First-principles data

Formula & Space group & Theory & Remark & Alloy formation enthalpy from the I4/mmm parent compounds LaRu$_{2}$Si$_{2}$N and LaRu$_{2}$Ge$_{2}$N [meV per atom] \\
\hline
GeLa$_{2}$N$_{2}$Ru$_{4}$Si$_{3}$ & Amm2 & PET-OMat-S (machine-learned potential) & doubtful: the cell and its end members may not have kept one structure & 2.627 \\